clean (110) surface of tungsten, reaction AlMe2(OiPr) → AlMe(OiPr)* + Me* (AlMe2(OiPr) = isopropoxodimethylaluminium) at a full inhibitor layer of aniline (bound by aniline → C6H6N* + ½ H2; 2.7 per nm²), cell footprint 1.48 nm² by r2SCAN+rVV10 (remark: an unconfirmed saddle; the inhibitors move aside, over an unknown barrier) => reacting Al-C distance at the transition state 2.15 Å, reacting Al-W distance at the transition state 3.16 Å, reacting C-W distance at the transition state 2.92 Å